Computed values

With r2SCAN, we obtain for Ba4Mg3Al [P4/mmm] a mean net atomic charge of Ba from Bader analysis of 0.94 e, a mean net atomic charge of Mg from Bader analysis of -0.82 e and a mean net atomic charge of Al from Bader analysis of -1.31 e.
With r2SCAN, we obtain for Ba$_4$Ag$_2$In [R$\bar{3}$m] a mean net atomic charge of Ba from Bader analysis of 1.05 e, a mean net atomic charge of Ag from Bader analysis of -1.39 e and a mean net atomic charge of In from Bader analysis of -1.41 e.
Calculations on PtIrTe4 [P2/m] with r²SCAN+rVV10 yield a mean net atomic charge of Pt from Bader analysis of -0.46 e, a mean net atomic charge of Ir from Bader analysis of -0.40 e and a mean net atomic charge of Te from Bader analysis of 0.22 e.
With r2SCAN, we obtain for TbFeSi [P4/nmm] a mean net atomic charge of Tb from Bader analysis of 1.38 e, a mean net atomic charge of Fe from Bader analysis of -0.17 e and a mean net atomic charge of Si from Bader analysis of -1.22 e.
With r2SCAN, we obtain for ordered Mg$_{1.5}$Zn$_{0.5}$Pd [P4/mmm] a mean net atomic charge of Mg from Bader analysis of 1.57 e, a mean net atomic charge of Pd from Bader analysis of -1.74 e and a mean net atomic charge of Zn from Bader analysis of -1.24 e.
With r2SCAN, we obtain for TaW$_5$Mo$_2$ [Pbam] a mean net atomic charge of Ta from Bader analysis of 0.74 e, a mean net atomic charge of W from Bader analysis of -0.14 e and a mean net atomic charge of Mo from Bader analysis of -0.02 e.
Calculations on C$_{13}$H$_{14}$BrNO$_3$S [P$\bar{1}$] with r²SCAN+rVV10 yield a mean net atomic charge of C from Bader analysis of -0.01 e, a mean net atomic charge of H from Bader analysis of 0.16 e, a mean net atomic charge of O from Bader analysis of -1.41 e, a mean net atomic charge of N from Bader analysis of -1.20 e, a mean net atomic charge of S from Bader analysis of 3.39 e and a mean net atomic charge of Br from Bader analysis of -0.10 e.
With r2SCAN, we obtain for Cu2AuSn4 [R-3m] a mean net atomic charge of Cu from Bader analysis of -0.21 e, a mean net atomic charge of Au from Bader analysis of -0.85 e and a mean net atomic charge of Sn from Bader analysis of 0.32 e.